When an ordered monolayer of the amine C4H11N (R-NH2 → RNH2*, R = butyl) on bare Cu(100) surface (coverage 3.94 molecules nm⁻², 1 per surface cell) is calculated with BEEF-vdW on rev-vdW-DF2 geometries (remark: not checked against measurements), the reaction energy per molecule relative to the uncoated surface and gas-phase molecules (negative = favorable) is -0.55 eV and the bare-surface work function Φ$_0$ is 4.73 eV.
When an ordered monolayer of the phosphonic acid C11H25O4P (R-PO(OH)2 → RPO3H* + H*, R = 11-hydroxyundecyl, H* on a surface anion) on bare α-Al2O3(0001) (5.11 molecules per nm², 1 per cell) is calculated with r²SCAN+rVV10 on rev-vdW-DF2 geometries (remark: not checked against measurements; protons moved, so the layer isn't quite the equation's product; includes a rearrangement of the surface), the reaction energy per molecule relative to the uncoated surface and gas-phase molecules (negative = favorable) is -4.64 eV.